{"compound": "rhombohedral HgCaBr2(11-20) surface", "space_group": "R-3m", "system": "slab thickness = 10.4 Å", "method": "MVS", "electron affinity (EA) [eV]": 2.28}
{"compound": "tetragonal AlBaGeF(101) surface", "space_group": "P4/nmm", "system": "slab thickness = 11.6 Å", "method": "DFT-HSE06", "electron affinity (EA) [eV]": 2.04}
{"compound": "NaLiMn2Cl6", "space_group": "R3", "method": "DFT (LDA)", "remark": "doubtful", "harmonic mean of the directional hole effective masses [m₀]": 2.931}
{"compound": "monoclinic MgLiCl2Br", "space_group": "P2_1/m", "method": "DFT-r2SCAN", "formation energy per atom [eV/atom]": -2.01}
{"compound": "monoclinic In3Pd2Mg2(100) surface", "space_group": "C2/m", "system": "slab thickness = 9.1 Å", "method": "optB88-vdW", "remark": "doubtful: it includes the strain energy of another functional's geometry", "surface energy [J m-2]": 0.97}
{"compound": "trigonal MnSeTe", "space_group": "P3m1", "method": "SCAN+rVV10", "density of electronic states g(E) within roughly 0.2 eV on either side of the Fermi level [states/eV per atom]": 0.371, "Fermi velocity averaged over the Fermi surface [10⁵ m/s]": 5.178, "spin polarisation of the electronic states near the Fermi level [%]": 70.48, "maximum atom-resolved spin moment [μB]": 3.679}
{"compound": "MgCuP", "space_group": "F-43m", "method": "DFT (LDA)", "harmonic mean of the directional hole effective masses [m₀]": 0.196}
{"compound": "Ba2HfFeO6", "space_group": "Fm-3m", "system": "neutral Hf-on-Ba antisite, 30-atom cell", "method": "DFT-PBEsol", "remark": "doubtful: the cells may be in different spin or electronic states, so their differences needn't come from the stated change", "density of electronic states g(E) within roughly 0.4 eV on either side of the Fermi level [states/eV per atom]": 0.293, "spin polarisation of the electronic states near the Fermi level [%]": -24.38, "net spin magnetic moment per cell [μB]": 13.55, "maximum atom-resolved spin moment [μB]": 3.688}
{"compound": "Pb7S3Se4", "space_group": "C2/m", "method": "DFT-HSE06", "a-axis length [Å]": 18.75, "b [Å]": 4.304, "cell length c [Å]": 10.54, "calculated density [g/cc]": 7.845, "mean nearest-neighbour (NN) spacing [Å]": 3.016, "β (conventional cell) [°]": 112.0}
{"compound": "tetragonal Au3BaSi", "space_group": "I4mm", "method": "DFT-r2SCAN", "formation energy per atom [eV/atom]": -0.59}
{"compound": "YRhGe", "space_group": "Pnma", "system": "(110) surface, 7.2 Å film", "method": "DFT-PBEsol", "remark": "doubtful: this method may have relaxed the cell to another structure than the given one", "density of electronic states g(E) within roughly 0.2 eV on either side of the Fermi level [states/eV per atom]": 0.850}
{"compound": "MnCo2Al", "space_group": "Fm-3m", "system": "(110) surface, 6.0 Å film", "method": "BEEF-vdW", "magnetic moment per atom [μ_B/atom]": 1.14}
{"compound": "La2AsSb", "space_group": "P63/mmc", "system": "(11-20) surface, 6.6 Å film", "method": "HISS", "calculated E_gap [eV]": 0.50}
{"compound": "Hf3ZrO", "space_group": "Pm-3m", "method": "LAK", "density of electronic states g(E) within roughly 0.4 eV on either side of the Fermi level [states/eV per atom]": 0.627}
{"compound": "hexagonal SnAgY(10-10) surface", "space_group": "P6_3mc", "system": "slab thickness = 8.1 Å", "method": "DFT-r2SCAN", "work function φ [eV]": 4.47}
{"compound": "tetragonal Al2BaTe4(101) surface", "space_group": "P4/nbm", "system": "slab thickness = 13.1 Å", "method": "DFT-PBEsol", "ionization potential [eV]": 5.27}
{"compound": "tetragonal GaBaSbF", "space_group": "P4/nmm", "system": "neutral fluorine vacancy, 32-atom supercell", "method": "rev-vdW-DF2", "density of electronic states g(E) within roughly 0.4 eV on either side of the Fermi level [states/eV per atom]": 0.247}
{"compound": "orthorhombic Al3NiCoIr", "space_group": "Amm2", "method": "DFT-r2SCAN", "magnetic moment per atom [μ_B/atom]": 0.20}
{"compound": "TaRu3Co2Al4", "space_group": "Amm2", "method": "DFT-PBEsol", "density of electronic states g(E) within roughly 0.4 eV on either side of the Fermi level [states/eV per atom]": 0.444, "spin polarisation of the electronic states near the Fermi level [%]": -0.73, "maximum atom-resolved spin moment [μB]": 0.065}
{"compound": "rhombohedral Tl13Na3K8", "space_group": "R-3m", "system": "neutral potassium vacancy (12-fold site), 24-atom supercell", "method": "DFT-HSE06", "density of electronic states g(E) within roughly 0.4 eV on either side of the Fermi level [states/eV per atom]": 0.452}
{"compound": "monoclinic MoSnS3Se", "space_group": "C2/m", "system": "2D sheet, 1L", "method": "v2-sregTM", "remark": "doubtful", "work function φ [eV]": 5.73}
{"compound": "triclinic Al11RhCa", "space_group": "P-1", "system": "neutral aluminum vacancy (next to 9 Al, 2 Ca and 1 Rh), 26-atom supercell", "method": "DFT-HSE06", "density of electronic states g(E) within roughly 0.4 eV on either side of the Fermi level [states/eV per atom]": 0.315}
{"compound": "SrYSe2F", "space_group": "P4/nmm", "system": "(100) surface, 8.1 Å film", "method": "DFT-HSE06", "electron affinity (EA) [eV]": 3.55}
{"compound": "Sr3Ir4Sn4", "space_group": "I-42m", "method": "DFT-PBEsol", "density of electronic states g(E) within roughly 0.4 eV on either side of the Fermi level [states/eV per atom]": 0.481}